We ran r2SCAN+rVV10 on the reaction Si-Si + HCl → Si-Cl + H-Si of one molecule with one Si-Si bond in amorphous SiOₓ with x = 1.5 (modelled as Si44O66) (at one 2.33 Å bond picked as typical, with the attacked Si bonded to 3 O and 1 Si, and the leaving Si to 1 O and 3 Si at angles of 104°, 108° and 114° to the bond, with the molecule beside it, before it reacts) (remark: the glass is a bond-switching model) and found that its distance from the attacked Si to the leaving Si is 2.33 Å, its distance from the attacked Si to the molecule's Cl is 4.44 Å, its distance from the molecule's Cl to the transferred H is 1.28 Å and its distance from the leaving Si to the transferred H is 5.34 Å.